Computed values

According to DFT-r2SCAN, Hg2SSe in #156 (uniaxial strain ∥ [0001]: +2%, transverse dimensions constant) has a softest optical mode frequency at q = 0 (negative if unstable) of 21.00 cm^-1.